Calculated properties

vdW-DF-C09 gives a (100)-oriented film of Ir2CoZn (film thickness ~9 Å) an average DOS within approximately ±0.2 eV of the Fermi level of 1.142 states/eV per atom, an electron spin polarization in an energy window around EF of -22.65 % and a maximum site-projected spin moment of 1.389 μB. HSE12 predicts that Mg2SnSiAs4 (I-4) has an orientationally averaged effective hole mass (harmonic average) of 0.311 m0 and an alloy formation enthalpy from the I-42d parent compounds MgSiAs2 and MgSnAs2 of 3.788 meV/atom. DFT-PBEsol predicts that a neutral Pd vacancy in Mg5Pd4In4 (P-1) (26-atom cell, from the pure elements) has a formation enthalpy of 1.39 eV. revTPSS predicts that LaPdRh3Hg (R3m) has a V/N of 17.7 Å3/atom. DFT-r2SCAN predicts that C substituting for O (next to 1 Rh) in Ba3CaRh2O9 (P-3m1) (1 in 18) has an energy of substitution of 5.43 eV. evGW0@r2SCAN gives a neutral carbon-on-sulfur antisite defect in orthorhombic LiCNS (Pnma) (supercell of 32 atoms) (remark: doubtful) a calculated maximum gap around the Fermi energy of 4.166 eV. DFT-PBEsol predicts that orthorhombic Ru2B3C (Fmm2) has an average distance from C to its 3 nearest neighbors of 1.744 Å. DFT-r2SCAN predicts that Zr substituting for V (site 2 of 2) in Ag2V4O11 (P-1) (1 in 8) has a M_tot per cell of 1 μB and a maximum site-projected spin moment of 0.430 μB. DFT-r2SCAN gives a (010) slab of monoclinic Hf2ZrTiN4 (C2/m) (6.3 Å slab) an electron work function of 3.23 eV. DFT-PBEsol predicts that Rb2SrSn2Se4 (C2/m) has a V/N of 32.1 Å3/atom. DFT-r2SCAN predicts that a (10-10) slab of hexagonal ScAu5 (P-62m) (17.3 Å slab) has a surface energy of 1.03 J/m2. HISS+SOC gives a (10-10)-oriented film of Sc3RhCu2 (parent-cubic {211} orientation, thickness of about 8 Å, with replacement of the outermost copper by silver) an average DOS within approximately ±0.2 eV of the Fermi level of 0.589 states/eV per atom. DFT-r2SCAN gives molybdenum replacing gold in tetragonal Nb3Au2 (I4/mmm) (1/10 substitution) an energy of substitution of 1.47 eV. r2SCAN+SOC predicts that a (100) slab of orthorhombic Ta3Pd (Cmmm) (3.4 Å slab) has a surface energy of 2.73 J/m2. DFT-r2SCAN predicts that HgSn3SbAs (P21/m) has a cell length a of 8.789 Å, a unit-cell edge length b of 4.115 Å, a lattice parameter c of 8.949 Å, a crystallographic density Dx of 7.739 g/cm^3, a mean nearest-neighbor separation of 2.898 Å and a β (conventional cell) of 92.76 degrees. DFT-PBEsol predicts that germanium replacing arsenic (site 2 of 2) in a sheet of arsenic(III) oxide (1/8 substitution) (remark: doubtful) has an electron affinity (EA) of 4.92 eV.